{"formula": "V9Ir", "sg": "C2/m", "case": "(110) surface, 7.9 Å film", "xc": "GGA-PBEsol", "surface energy per unit area [J/m2]": 3.13}
{"formula": "Fe3Pt4Ni2 (0 0 1) surface", "sg": "C2/m, No. 12", "case": "thickness t = 7.6 Å", "xc": "HSE06", "remark": "doubtful: it includes the strain energy of another functional's geometry", "surface energy per unit area [J/m2]": 1.96}
{"formula": "O3-NaTiS2", "sg": "R-3m", "case": "(11-20) surface, 13.9 Å film", "xc": "BEEF-vdW", "remark": "doubtful: it includes the strain energy of another functional's geometry", "surface energy per unit area [J/m2]": 0.56}
{"formula": "CaFe2SiP (1 0 0) surface", "sg": "I4mm, No. 107", "case": "thickness t = 3.9 Å", "xc": "r²SCAN", "remark": "doubtful: it includes the strain energy of another functional's geometry", "surface energy per unit area [J/m2]": 1.48}
{"formula": "Sc5SnTe5 (1 0 0) surface", "sg": "C2/m, No. 12", "case": "thickness t = 6.1 Å", "xc": "HSE12s", "remark": "doubtful: it includes the strain energy of another functional's geometry", "surface energy per unit area [J/m2]": 1.11}
{"formula": "La2AuAl6Ge4", "sg": "R-3m", "case": "(10-11) surface, 11.0 Å film", "xc": "GGA-PBEsol", "surface energy per unit area [J/m2]": 1.10}
{"formula": "α-chromium (3 1 1) surface", "case": "thickness t = 8.9 Å", "xc": "ADP (force field)", "surface energy per unit area [J/m2]": 2.34, "measured": "Cr (bcc, Im-3m): mean surface energy = 2.2 J/m²"}
{"formula": "Ba4SbTe2Cl (1 0 0) surface", "sg": "I4/mmm, No. 139", "case": "thickness t = 6.9 Å", "xc": "r²SCAN", "surface energy per unit area [J/m2]": 0.29}
{"formula": "Zr2In", "sg": "C2/m", "case": "(100) surface, 11.5 Å film", "xc": "MACE-MPA-0 (machine-learned potential)", "surface energy per unit area [J/m2]": 1.28}
{"formula": "Cu2HfS3 (1 1 0) surface", "sg": "C2/m, No. 12", "case": "thickness t = 3.6 Å", "xc": "r²SCAN", "surface energy per unit area [J/m2]": 0.47}
{"formula": "Fe4Co3", "sg": "I4/mmm", "case": "(100) surface, 4.2 Å film", "xc": "HSE06", "remark": "doubtful: it includes the strain energy of another functional's geometry", "surface energy per unit area [J/m2]": 2.71}
{"formula": "Hg5S2Te3", "sg": "I-4m2", "case": "(100) surface, 8.9 Å film", "xc": "PET-OMAD-S+D3(BJ) (machine-learned potential)", "remark": "doubtful: the cells may differ in a second way, such as a distortion that only some of them made, so their differences needn't come from the stated change", "surface energy per unit area [J/m2]": 0.37}
{"formula": "K2Pd2CoS4 (1 1 0) surface", "sg": "Fmmm, No. 69", "case": "thickness t = 10.5 Å", "xc": "GGA-PBEsol", "surface energy per unit area [J/m2]": 0.80}
{"formula": "AgCu3 (0 0 1) surface", "sg": "P4/nmm, No. 129", "case": "thickness t = 13.7 Å", "xc": "vdW-DF3-opt2", "remark": "doubtful: it includes the strain energy of another functional's geometry", "surface energy per unit area [J/m2]": 1.11}
{"formula": "ordered In0.5Ga1.5NAs (0 1 0) surface", "sg": "Cm, No. 8", "case": "thickness t = 3.6 Å", "xc": "HSE03", "remark": "doubtful: it includes the strain energy of another functional's geometry", "surface energy per unit area [J/m2]": -0.11}
{"formula": "PdNiIn2Bi (11-20) surface", "sg": "P3m1, No. 156", "case": "thickness t = 4.5 Å", "xc": "HSE03", "remark": "doubtful: it includes the strain energy of another functional's geometry", "surface energy per unit area [J/m2]": 0.63}
{"formula": "NbO-type tungsten mononitride (1 1 0) surface", "case": "thickness t = 3.9 Å", "xc": "r2SCAN+SOC", "surface energy per unit area [J/m2]": 3.88}
{"formula": "SrMn2F6", "sg": "C2/m", "case": "(010) surface, 6.1 Å film", "xc": "CHGNet 0.3.0 (machine-learned potential)", "remark": "not the ground state", "surface energy per unit area [J/m2]": 0.32}
{"formula": "scheelite-type CaMoO4", "sg": "I41/a", "case": "(001) surface, 11.3 Å film", "xc": "r²SCAN", "surface energy per unit area [J/m2]": 0.56}
{"formula": "Ag8Cu (0001) surface", "sg": "P-31m, No. 162", "case": "thickness t = 6.9 Å", "xc": "HSE06", "remark": "doubtful: it includes the strain energy of another functional's geometry", "surface energy per unit area [J/m2]": 0.78}
{"formula": "LaIrGeN (1 0 0) surface", "sg": "P4/nmm, No. 129", "case": "thickness t = 6.0 Å", "xc": "GGA-PBEsol", "surface energy per unit area [J/m2]": 1.54}
{"formula": "Pt2Cu5", "sg": "C2/c", "case": "(001) surface, 10.2 Å film", "xc": "r²SCAN", "surface energy per unit area [J/m2]": 2.07}
{"formula": "Ti2Nb2C3N (11-20) surface", "sg": "R-3m, No. 166", "case": "thickness t = 4.6 Å", "xc": "r2SCAN+SOC", "remark": "doubtful: it includes the strain energy of another functional's geometry", "surface energy per unit area [J/m2]": 3.43}
{"formula": "Y3CoTe", "sg": "P21/m", "case": "(110) surface, 13.8 Å film", "xc": "r²SCAN", "remark": "doubtful: it includes the strain energy of another functional's geometry", "surface energy per unit area [J/m2]": 1.16}
{"formula": "Ti2ZnN (0 0 1) surface", "sg": "Cmcm, No. 63", "case": "thickness t = 6.2 Å", "xc": "GGA-PBEsol", "surface energy per unit area [J/m2]": 1.89}
{"formula": "anti-PbCl2-type rubidium telluride (0 1 0) surface", "case": "thickness t = 11.0 Å", "xc": "BEEF-vdW", "remark": "doubtful: it includes the strain energy of another functional's geometry", "surface energy per unit area [J/m2]": 0.25}
{"formula": "Ba2GeO2S2 (0 1 0) surface", "sg": "P21/m, No. 11", "case": "thickness t = 12.2 Å", "xc": "r²SCAN", "surface energy per unit area [J/m2]": 0.50}
{"formula": "Ba2NiF6 (10-10) surface", "sg": "P-3m1, No. 164", "case": "thickness t = 9.9 Å", "xc": "PET-OMat-S (machine-learned potential)", "surface energy per unit area [J/m2]": 0.56}
{"formula": "VMn2Ga (1 1 0) surface", "sg": "Fm-3m, No. 225", "case": "thickness t = 8.1 Å", "xc": "GGA-PBEsol", "remark": "doubtful", "surface energy per unit area [J/m2]": 2.50}
{"formula": "Fe3As (10-10) surface", "sg": "P63/mmc, No. 194", "case": "thickness t = 13.0 Å", "xc": "PBEsol+SOC", "surface energy per unit area [J/m2]": 1.14}
{"formula": "Y2Sb (1 1 0) surface", "sg": "Pnma, No. 62", "case": "thickness t = 7.6 Å", "xc": "SOGGA", "remark": "doubtful: it includes the strain energy of another functional's geometry", "surface energy per unit area [J/m2]": 1.14}
{"formula": "Pt2GeBi", "sg": "Pbcm", "case": "(010) surface, 10.9 Å film", "xc": "PET-MAD-S 1.6 (machine-learned potential)", "surface energy per unit area [J/m2]": 0.79}